Computed values

compound & functional & result & experiment \\
\hline
P3$_{1}$21 AlPO$_{4}$(0001)/Pnma LaBO$_{3}$(100) heterojunction & r2SCAN+rVV10 with HSE06 band edges & valence band offset (film relative to the substrate) -0.458 eV; conduction band offset (film relative to the substrate) 0.649 eV & - \\
P6$_{3}$mc GaN(0001)A/Fm$\bar{3}$m HfO$_{2}$(111) heterojunction, coincidence cell 2 & r2SCAN+rVV10 with HSE06 band edges & valence band offset (film relative to the substrate) 1.23 eV; conduction band offset (film relative to the substrate) -1.00 eV & the interface of GaN with HfO2: valence band offset = 0.3 eV (in size); the interface of HfO2 with GaN: conduction band offset = 0.5 eV (in size) \\
P$\bar{3}$m1 MgO$_{2}$H$_{2}$(0001)/P$\bar{3}$m1 SrMg$_{2}$Sb$_{2}$(0001) heterojunction & r2SCAN+rVV10 with HSE06 band edges & valence band offset (film relative to the substrate) -4.43 eV; conduction band offset (film relative to the substrate) 0.822 eV & - \\
Fd$\bar{3}$m Si(110)/R$\bar{3}$ Y$_{6}$WO$_{12}$(01$\bar{1}$2) heterojunction, coincidence cell 2 & r2SCAN+rVV10 with HSE06 band edges & valence band offset (film relative to the substrate) 2.45 eV; conduction band offset (film relative to the substrate) -0.856 eV & - \\
Fm$\bar{3}$m NaF(100)/Pnma AlO$_{2}$H(100) heterojunction, coincidence cell 2 & r2SCAN+rVV10 with HSE06 band edges & valence band offset (film relative to the substrate) -1.40 eV; conduction band offset (film relative to the substrate) -0.411 eV & - \\
F$\bar{4}$3m CdTe(110)/P6$_{3}$22 BaAl$_{2}$O$_{4}$(0001) heterojunction & r2SCAN+rVV10 with HSE06 band edges & valence band offset (film relative to the substrate) 2.44 eV; conduction band offset (film relative to the substrate) -1.90 eV & - \\
F$\bar{4}$3m ZnS(110)/Immm K$_{2}$PtS$_{2}$(001) heterojunction, coincidence cell 3 & r2SCAN+rVV10 with HSE06 band edges & valence band offset (film relative to the substrate) -3.09 eV; conduction band offset (film relative to the substrate) -2.09 eV & - \\
P42/mnm ZnF2(101) on I-42d CaGeN2(101) & r2SCAN+rVV10 with HSE06 band edges & valence band offset (film relative to the substrate) -3.98 eV; conduction band offset (film relative to the substrate) -1.84 eV & - \\
Fm$\bar{3}$m LiF(100)/R$\bar{3}$m Sr$_{2}$NBr(0001) heterojunction & r2SCAN+rVV10 with HSE06 band edges & valence band offset (film relative to the substrate) -3.35 eV; conduction band offset (film relative to the substrate) 5.62 eV & - \\
F$\bar{4}$3m ZnTe(110)/P$\bar{3}$m1 BaMg$_{2}$Bi$_{2}$(0001) heterojunction & r2SCAN+rVV10 with HSE06 band edges & valence band offset (film relative to the substrate) -0.938 eV & - \\
Pmn2$_{1}$ AgCu$_{2}$PS$_{4}$(010)/Pm$\bar{3}$m PbTiO$_{3}$(100) heterojunction & r2SCAN+rVV10 with HSE06 band edges & valence band offset (film relative to the substrate) 0.832 eV; conduction band offset (film relative to the substrate) 0.619 eV & - \\
Fm$\bar{3}$m MgO(100)/P6$_{3}$/mmc LiNbO$_{2}$(0001) heterojunction & r2SCAN+rVV10 with HSE06 band edges & valence band offset (film relative to the substrate) -3.92 eV; conduction band offset (film relative to the substrate) 0.410 eV & - \\
Fm-3m LiCl(100) on Fm-3m CaO(100) & r2SCAN+rVV10 with HSE06 band edges & valence band offset (film relative to the substrate) -1.67 eV; conduction band offset (film relative to the substrate) 0.916 eV & - \\
F-43m GaP(111)B on Fd-3m C(111) & r2SCAN+rVV10 with HSE06 band edges & valence band offset (film relative to the substrate) 0.460 eV; conduction band offset (film relative to the substrate) -2.63 eV & - \\
Fm$\bar{3}$m BaTe(100)/Pm$\bar{3}$m SrTiO$_{3}$(100) heterojunction & r2SCAN+rVV10 with HSE06 band edges & valence band offset (film relative to the substrate) 2.61 eV; conduction band offset (film relative to the substrate) 1.32 eV & - \\
Fm$\bar{3}$m SrO(100)/F$\bar{4}$3m SiC(110) heterojunction & r2SCAN+rVV10 with HSE06 band edges & valence band offset (film relative to the substrate) -0.221 eV; conduction band offset (film relative to the substrate) 2.33 eV & - \\
P2$_{1}$/m ZrS$_{3}$(001)/Cmc2$_{1}$ Zn$_{2}$PN$_{3}$(100) heterojunction & r2SCAN+rVV10 with HSE06 band edges & valence band offset (film relative to the substrate) -1.00 eV; conduction band offset (film relative to the substrate) -3.25 eV & - \\
P4mm BaTiO3(110) on I-42d CuInSe2(110) & r2SCAN+rVV10 with HSE06 band edges & valence band offset (film relative to the substrate) -2.55 eV; conduction band offset (film relative to the substrate) -0.00612 eV & - \\
Fm$\bar{3}$m KCl(100)/I4/mcm KInTe$_{2}$(211) heterojunction & r2SCAN+rVV10 with HSE06 band edges & valence band offset (film relative to the substrate) -2.68 eV; conduction band offset (film relative to the substrate) 2.30 eV & - \\
Fm$\bar{3}$m PbSe(100)/P$\bar{3}$m1 TiS$_{2}$(0001) heterojunction & r2SCAN+rVV10 with HSE06 band edges & valence band offset (film relative to the substrate) 0.404 eV; conduction band offset (film relative to the substrate) 0.100 eV & - \\
P42/mnm SnO2(100) on P3121 Se(10-10) & r2SCAN+rVV10 with HSE06 band edges & valence band offset (film relative to the substrate) -2.77 eV; conduction band offset (film relative to the substrate) -1.50 eV & - \\
Fm-3m Li2S(110) on I-42d CaGeN2(001), fit 2 & r2SCAN+rVV10 with HSE06 band edges & valence band offset (film relative to the substrate) -0.355 eV; conduction band offset (film relative to the substrate) -0.0394 eV & - \\
Pm$\bar{3}$m BaSnO$_{3}$(100)/Fm$\bar{3}$m SrO(100) heterojunction & r2SCAN+rVV10 with HSE06 band edges & valence band offset (film relative to the substrate) 0.671 eV; conduction band offset (film relative to the substrate) -1.52 eV & - \\
Fm$\bar{3}$m CaF$_{2}$(110)/P4$_{2}$/mnm SnO$_{2}$(100) heterojunction, coincidence cell 3 & r2SCAN+rVV10 with HSE06 band edges & valence band offset (film relative to the substrate) -1.24 eV; conduction band offset (film relative to the substrate) 5.40 eV & - \\
P$\bar{3}$m1 CaI$_{2}$(0001)/Cmc2$_{1}$ SrBi$_{2}$Ta$_{2}$O$_{9}$(100) heterojunction & r2SCAN+rVV10 with HSE06 band edges & valence band offset (film relative to the substrate) 1.91 eV; conduction band offset (film relative to the substrate) 2.45 eV & - \\
R$\bar{3}$c AlF$_{3}$(01$\bar{1}$2)/P$\bar{4}$m2 HgCdTe$_{2}$(100) [zincblende (110)] heterojunction & r2SCAN+rVV10 with HSE06 band edges & valence band offset (film relative to the substrate) -7.46 eV; conduction band offset (film relative to the substrate) 2.85 eV & - \\
F-43m GaN(100) on P4/nmm BaHBr(001) & r2SCAN+rVV10 with HSE06 band edges & valence band offset (film relative to the substrate) -0.272 eV; conduction band offset (film relative to the substrate) -1.35 eV & - \\
Pm$\bar{3}$m BaSnO$_{3}$(110)/Pna2$_{1}$ BiInO$_{3}$(010) heterojunction, coincidence cell 2 & r2SCAN+rVV10 with HSE06 band edges & valence band offset (film relative to the substrate) -0.864 eV; conduction band offset (film relative to the substrate) -2.12 eV & - \\
Fm$\bar{3}$m PbS(100)/Pnma BaCu$_{2}$Se$_{2}$(100) heterojunction, coincidence cell 2 & r2SCAN+rVV10 with HSE06 band edges & valence band offset (film relative to the substrate) 0.180 eV; conduction band offset (film relative to the substrate) -1.07 eV & - \\
Fm$\bar{3}$m KCl(100)/P4$_{2}$/mnm SnO$_{2}$(100) heterojunction & r2SCAN+rVV10 with HSE06 band edges & valence band offset (film relative to the substrate) 0.283 eV; conduction band offset (film relative to the substrate) 4.02 eV & - \\
F$\bar{4}$3m CdSe(110)/Cmcm SnSe(010) heterojunction, coincidence cell 2 & r2SCAN+rVV10 with HSE06 band edges & valence band offset (film relative to the substrate) -1.36 eV; conduction band offset (film relative to the substrate) -0.462 eV & - \\
Fm$\bar{3}$m PbSe(100)/I4/mmm Ba$_{2}$HfS$_{4}$(001) heterojunction & r2SCAN+rVV10 with HSE06 band edges & valence band offset (film relative to the substrate) 1.23 eV; conduction band offset (film relative to the substrate) -0.0815 eV & - \\